formula	symmetry	system	functional	remark	volume per atom [Å³/atom]
MgBeMn4Se6	P3m1	-	DFT (PBEsol)	-	23.6
BaSrScNbO6	R3	-	HSE06 hybrid DFT	-	13.5
IrCo	Pm-3m	-	PET-OMat-S (machine-learned potential)	not the ground state	12.8
Al3B4P5As2	Imm2	-0.75% (010) biaxial strain	r2SCAN meta-GGA	-	15.6
Nb12InAl3	Pmmm	-0.75% uniaxial strain along [010]	DFT (PBEsol)	-	17.2
GaAl2P3	Cc	under uniaxial strain of +1% in the [100] direction	DFT (PBEsol)	-	20.5
Zr2PbP	P63/mmc	-1% (10-10) biaxial strain	DFT (PBEsol)	-	21.1
CaNiGa6	P4/mmm	-	optPBE-vdW	-	18.6